{"compound": "Hf2Zr2AuCu", "space_group": "C2/m", "system": "-4.5% biaxial strain in the (010) plane, other dimensions held", "method": "PET-OMat-S (machine-learned potential)", "E(ε) − E(0) [meV/atom]": 72.85, "mean in-plane stress (negative in compression) [GPa]": -14.34}
{"compound": "trigonal Si2GeSn", "space_group": "P3m1, no. 156", "system": "+1.5% biaxial strain in the (0001) plane", "method": "DFT (PBE)", "E(ε) − E(0) [meV/atom]": 5.029, "mean in-plane stress (negative in compression) [GPa]": 2.158}
{"compound": "monoclinic Ag4CuInSn2", "space_group": "Pm, no. 6", "system": "-2% biaxial strain in the (010) plane", "method": "PET-OMat-S (machine-learned potential)", "E(ε) − E(0) [meV/atom]": 2.971, "mean in-plane stress (negative in compression) [GPa]": -1.195}
{"compound": "TaMnB2", "space_group": "Amm2", "system": "+0.75% biaxial strain in the (010) plane", "method": "MACE-MPA-0 (machine-learned potential)", "remark": "doubtful: it relaxed to a cell whose proportions differ from the given one's by over 8%", "E(ε) − E(0) [meV/atom]": 1.517, "mean in-plane stress (negative in compression) [GPa]": 3.293}
{"compound": "Al2TaNbO8", "space_group": "Cm", "system": "+1.5% biaxial strain in the (001) plane", "method": "DFT (PBE)", "E(ε) − E(0) [meV/atom]": 5.677, "mean in-plane stress (negative in compression) [GPa]": 5.185}
{"compound": "Hf3S4Se2", "space_group": "P-3m1", "system": "+1.5% shear strain between [0001] and [1-100]", "method": "PBE+D3(BJ)", "E(ε) − E(0) [meV/atom]": 0.212, "shear stress σs [GPa]": 0.208}
{"compound": "HfZrSe10", "system": "2D slab, +0.5% biaxial strain in its plane", "method": "PET-MAD-S 1.6 (machine-learned potential)", "E(ε) − E(0) [meV/atom]": 0.379, "average in-plane stress (tensile positive) [N/m]": 0.311}
{"compound": "Sc2In2AlGaN6", "space_group": "Pm", "system": "-0.5% biaxial strain in the (010) plane", "method": "PET-MAD-S 1.6 (machine-learned potential)", "E(ε) − E(0) [meV/atom]": 0.737, "mean in-plane stress (negative in compression) [GPa]": -2.270}
{"compound": "Sr2ZrTiO6", "space_group": "I4/m", "system": "+1.5% biaxial strain in the (100) plane", "method": "rigid-ion Morse (force field)", "E(ε) − E(0) [meV/atom]": 5.703, "mean in-plane stress (negative in compression) [GPa]": 4.542}
{"compound": "orthorhombic BaPbZr2O6", "space_group": "Amm2, no. 38", "system": "+3% biaxial strain in the (001) plane", "method": "MACE-MPA-0+D3(BJ) (machine-learned potential)", "E(ε) − E(0) [meV/atom]": 21.89, "mean in-plane stress (negative in compression) [GPa]": 7.471}
{"compound": "orthorhombic InS", "space_group": "Pnnm", "system": "-0.75% biaxial strain in the (001) plane", "method": "DFT (PBEsol)", "E(ε) − E(0) [meV/atom]": 0.778, "mean in-plane stress (negative in compression) [GPa]": -0.735}
{"compound": "α-Zn3P2", "space_group": "P42/nmc, no. 137", "system": "-2% uniaxial strain along [110]", "method": "MACE-MPA-0+D3(BJ) (machine-learned potential)", "E(ε) − E(0) [meV/atom]": 1.258, "uniaxial tensile stress (negative in compression) [GPa]": -1.105}